Computed values

When Bi8 Mo7 S12 Se14 (P3) is calculated with r2SCAN+rVV10, the net magnetic moment μ is 0.00 μ_B/atom.